Simulation summary

monoclinic AgHgPTe4 (Pc, #7) by HSE06 → computed minimum direct band gap 1.141 eV